Task: estimate the PBEsol+D3(BJ) result for the SnGe2(10-11) surface [P-3m1] (10.3 Å film, hydrogen-capped) (remark: doubtful: the gap is so narrow that the bands may be crossed or inverted).
Answer: calculated electronic band gap 0.1 eV

Task: estimate the LAK result for AlSc2N3 [C2/m].
Answer: calculated electronic band gap 1.1 eV

Q: What does PBE+D3 give for the AlGaO3(11-20) surface [R3c] (4.9 Å film)?
A: The valence band maximum below the vacuum level is 6.7 eV.

Task: estimate the PET-OMAD-S (machine-learned potential) result for the NiVF(11-20) surface [R3m] (5.2 Å film).
Answer: specific surface energy 1.5 J m-2